Q: What does PBEsol give for substitutional B on the C site (site 4 of 6) in trigonal NbSi₅C₆ in P3m1 (site fraction 1/24)?
A: The energy of substitution is 1.81 eV.

Q: What does PBE give for substitutional Al on the Si site in gamma-ferrous orthosilicate (site fraction 1/4)?
A: The density of states N(E) averaged over approximately E_F ± 0.4 eV is 0.356 states/eV per atom, the near-E_F spin polarization is -98.96 %, the cell spin magnetic moment is 33 μ_B and the largest local spin magnetic moment μ_spin is 3.674 μ_B.

Q: What does PET-MAD-S 1.6+D3(BJ) (machine-learned potential) give for tetragonal AlIn₂GaAs₄ in P-42m?
A: The volume per atom is 25.1 Å³/atom.

Task: estimate the SCAN result for zinc-blende boron phosphide(110) in F-43m (thickness t = 8.0 Å).
Answer: CBM depth below vacuum 5.12 eV

Q: What does MACE-MPA-0 (machine-learned potential) give for SnGeSi2O8 in P1?
A: The incompressibility is 37 GPa.

Task: estimate the PBEsol result for substitutional Sb on the Si site (next to 5 Si, 2 Ta and 3 W) in orthorhombic TaWGeSi₃ in Amm2 (site fraction 1/18).
Answer: density of states N(E) averaged over approximately E_F ± 0.4 eV 0.265 states/eV per atom

Q: What does LDA give for monoclinic IrCoSi₂(001) in P2₁ (thickness t = 4.6 Å)?
A: The calculated energy gap is 0.00 eV.

Q: What does PBE give for tetragonal CuBiOTe(100) in P4/nmm (thickness t = 8.1 Å)?
A: The calculated energy gap is 0.16 eV.
In experiments on bulk CuBiOTe (P4/nmm), the band gap is 0.4 eV (approximate value).

Task: estimate the PET-OMat-S (machine-learned potential) result for orthorhombic YThP₄ in Pmn2₁ (remark: doubtful: the cell and its end members may not have kept one structure).
Answer: ΔE_mix vs. Pnma ThP₂ and Pnma YP₂ 26.06 meV atom⁻¹

Task: estimate the PBEsol result for substitutional B on the N site in rock-salt zirconium mononitride (x_B = 6.25%).
Answer: density of states N(E) averaged over approximately E_F ± 0.4 eV 0.316 states/eV per atom

Q: What does revPBE give for a (001) film of Si₂C₃ (thickness ~8 Å, Sn replacing the outermost Si atoms)?
A: The WF is 3.80 eV.

Task: estimate the PBEsol result for the (10-10) surface of ZrTi2N3 in P-3m1 (10.6 Å film).
Answer: mean nearest-neighbour distance 2.040 Å, slab thickness between the outermost nuclei 9.394 Å and shortest nearest-neighbor distance 1.931 Å

Q: What does PBEsol give for a sheet of TaMoS₄?
A: The WF is 6.01 eV.

Task: estimate the PBEsol result for monoclinic Hf₂TaC₃ in C2/m.
Answer: enthalpy of formation -0.92 eV/atom

Q: What does PBE give for hexagonal Mn₄SbAs₃ in P-6m2?
A: The volume per atom is 17.1 Å³/atom.

Task: estimate the r2SCAN result for tetragonal LiCuS in P4₂/mmc (remark: without LO-TO splitting).
Answer: highest Γ-point phonon frequency 483 cm^-1

Q: What does WC give for the (001) surface plane of tetragonal lanthanum niobate (LaNbO₄) in I4₁/a (thickness t = 8.6 Å)?
A: The E_vac − E_VBM is 6.70 eV.

Q: What does PBEsol give for a neutral Co vacancy (site 1 of 2) in LiCo2O4 in P2/m (28-atom cell, from the pure elements) (remark: doubtful: it includes the strain energy of another functional's geometry)?
A: The ΔE_f is 3.83 eV.

Task: estimate the PBEsol result for the (100) surface of NbSiAs in P4/nmm (6.9 Å film).
Answer: mean nearest-neighbour distance 2.558 Å, slab thickness between the outermost nuclei 5.198 Å and shortest nearest-neighbor distance 2.433 Å

Task: estimate the PET-OMAD-S (machine-learned potential) result for the (110) surface of NbRu2Al in P4/mmm (8.8 Å film).
Answer: E_surf 2.39 J/m2

Task: estimate the r2SCAN+D3(BJ) result for monoclinic Ga₄Te₃S in Cm.
Answer: Hill-averaged shear modulus G_H 17.33 GPa, modulus of elasticity (Hill average) 42.58 GPa and Poisson's ratio from the Hill-averaged bulk and shear moduli 0.228

Q: What does r2SCAN give for cubic YIn₃N₄ in Pm-3m?
A: The density of states N(E) averaged over approximately E_F ± 0.4 eV is 0.009 states/eV per atom.

Task: estimate the r2SCAN result for monoclinic SnGe₂S₆ in C2.
Answer: mass density 3.394 g/cm³, mean nearest-neighbour distance 2.246 Å, unit-cell edge length a 10.87 Å, unit cell dimension b 5.801 Å, lattice parameter c 7.086 Å and β (conventional cell) 91.56 degrees

Task: estimate the PET-OMat-S (machine-learned potential) result for orthorhombic IrCu₂Al₃(010) in Cmmm (thickness t = 6.3 Å).
Answer: E_surf 1.15 J/m2

Q: What does PBE give for the (100) surface of Mg2Ti3O8 in C2/m (9.7 Å film)?
A: The CBM depth below vacuum is 3.02 eV.

Q: What does r2SCAN give for cubic rubidium sulphide(111) (thickness t = 18.1 Å)?
A: The calculated energy gap is 2.25 eV.

Task: estimate the PET-OMat-S (machine-learned potential) result for hexagonal cadmium telluride(11-20) (thickness t = 9.3 Å).
Answer: E_surf 0.16 J/m2

Q: What does PBE+D3(BJ) give for substitutional I on the Se site in hexagonal In₂SeS in P-6m2 (site fraction 1/8)?
A: The unit-cell edge length a is 3.979 Å, the lattice parameter c is 16.44 Å, the mean dopant–neighbour distance over the 3 closest atoms is 3.002 Å and the relative change in volume per atom is 1.678 %.

Task: estimate the PBE result for the (110) surface of IrCuAl2 in P4/mmm (6.3 Å film) (remark: doubtful).
Answer: density of states N(E) averaged over approximately E_F ± 0.2 eV 0.412 states/eV per atom

Task: estimate the PBE result for a neutral In-on-P antisite defect in zinc-blende indium(III) phosphide (supercell size: 32 atoms).
Answer: average nearest-neighbor outward relaxation at the defect site 0.174 Å and maximum change in position of a host atom 0.174 Å

Q: What does SevenNet-l3i5 (machine-learned potential) give for Au substituting for Ni in PdNi2 in I4/mmm (1 in 18)?
A: The energy of substitution is 0.21 eV.

Task: estimate the LDA result for a neutral vacant As site in monoclinic In₃AsSb₂ in Cm (biaxially strained by +2.25% in the (001) plane, supercell of 30 atoms, pure-element chemical potentials) (remark: doubtful: it includes the strain energy of another functional's geometry).
Answer: ΔE_f 2.48 eV